{"formula": "Ir(CH3C(O)CC(CH3)O)(CO)2 adsorbed on Ir(111) precovered with 5.6 CO per nm²", "case": "in-plane cell area 1.61 nm²", "xc": "RPBE//rev-vdW-DF2", "remark": "the same calculation in rev-vdW-DF2 missed its lab check on clean surfaces", "reaction energy to form it from solid iridium and gaseous CH4, H2O and H2 [eV]": 11.49, "change in adsorption energy relative to the clean surface (positive = weaker binding) [eV]": 1.40}
{"formula": "2H-WSe2", "sg": "P63/mmc", "case": "interstitial Cl", "xc": "DFT-HSE06", "remark": "a lower state may be missing; this method missed its lab check", "trap level Et − Ev (+1/−1) [eV]": 0.17, "trap depth Ec − Et (+1/−1) [eV]": 1.34}
{"formula": "the gas-phase dissociative ionization e⁻ + Si(O)Me → SiMe + O⁺ + 2 e⁻", "xc": "PBE0-D3(BJ)//ωB97X-D3(BJ)", "remark": "not checked against measurements", "thermochemical threshold Eth(0 K) [eV]": 19.83}
{"formula": "interstitial Ru in amorphous HfAl2O5", "case": "q = +1, midgap Fermi level, mean over the most stable site in each supercell", "xc": "r²SCAN+rVV10 on r²SCAN geometries", "remark": "not checked against measurements; a learned potential made the glass; the glass settled further in some cells", "E_sol vs. bulk Ru [eV]": 3.08, "solution energy relative to a free ruthenium atom [eV]": -3.59}
{"formula": "organosilicate glass (SiCOH) with two methyl groups to three Si (modelled as Si27C18O45H54)", "case": "one Cl2 molecule, at one cell's lowest site, centred 2.29 Å from the nearest atom of the undisturbed glass, closest contact Cl to O 2.71 Å", "xc": "rev-vdW-DF2 on r²SCAN+rVV10 geometries", "remark": "not checked against measurements; the glass is a bond-switching model; for the intact gas, which may also react with the glass", "ΔE_sol (free gas → dissolved state, negative if exothermic) [eV]": -0.42}
{"formula": "aqueous oxidation of the Si-H bond of Si(SiH3)3-H (a cluster model of silicon) by peracetic acid with HF", "case": "3 additional explicit water molecules, 1 M preassociated etchant, single-step oxidation", "xc": "PBE0-D3(BJ)/SMD//B3LYP-D4", "remark": "this method missed its lab check; B3LYP-D4 and ωB97M-V disagree, so the saddle may be misplaced", "Gibbs free energy barrier at 25 °C (largest rise from the reactants or any preceding minimum) [kJ/mol]": 107.1, "log10(k_Eyring/s⁻¹) per bond at 25 °C with 1 mol/L pre-associated etchant": -6.0}
{"formula": "pseudomorphic V overlayer on Rh(100)", "xc": "DFT-PBEsol", "remark": "the same calculation in r2SCAN+rVV10 missed its lab check on wetting; a layer relaxed to another structure in this method", "energy per atom to add ML 2, referenced to strain-free bulk metal [eV]": -0.13, "energy per atom to add ML 3, referenced to strain-free bulk metal [eV]": 0.27}
{"formula": "SiH4 adsorbed on the bare a-HfO2 surface (a = amorphous)", "case": "intact molecule, surface coverage 0.84 nm^-2", "xc": "rev-vdW-DF2//r²SCAN+rVV10", "remark": "not checked against measurements; one small patch, and a learned potential made the glass; at best metastable, as a reacted form is lower in r2SCAN+rVV10", "adsorption energy (negative if bound) [eV]": -0.56}
{"formula": "SiH3SiHSiH3* → SiH3SiH* + SiH3* on the Si-terminated ZrSi2(021) surface (c < a < b)", "xc": "r²SCAN+rVV10//rev-vdW-DF2", "remark": "the same calculation in rev-vdW-DF2 missed its lab check; an earlier saddle may be higher", "energy barrier for the surface reaction from the adsorbed initial state [eV]": 0.42}
{"formula": "α-cristobalite SiO2(101) slab with 4.9 single Si–OH groups per square nanometer of surface", "case": "reaction O-SiH(NMe2)2* + NH2 → O-Si(NMe2)2* + NH3 (hydrogen abstraction by a radical; following O-H* + SiH(NMe2)3 → O-SiH(NMe2)2* + HNMe2; the grafted Si is bonded to one O of the surface), in-plane supercell area of 1.63 nm²", "xc": "rev-vdW-DF2//r²SCAN+rVV10", "remark": "not checked against measurements; no other adsorption site was searched", "E(pre-reaction complex) − E(surface) − E(gas-phase reactant) [eV]": -0.39}
{"formula": "substitution step from [Hf(HPO4)(OH)2(H2O)3] + H3PO4 to [Hf(HPO4)(H2PO4)(OH)(H2O)3] + H2O in water", "case": "ligand, in any protonation state: phosphate", "xc": "ωB97M-V/SMD//B3LYP-D4 with no outer waters", "remark": "not checked against measurements, and ωB97M-V/SMD's mean absolute error on binding constants is 8.1 log units", "log10(Keq) at T = 25 °C": 10.0, "standard Gibbs free energy of reaction at 25 °C [kJ/mol]": -57.2}
{"formula": "rs-Al0.67Sc0.33N with 2.08 cation% Y", "case": "zero pressure, one Al31Sc16YN48 SQS", "xc": "DFT-PBEsol", "remark": "not checked against measurements", "a lattice parameter [Å]": 4.233}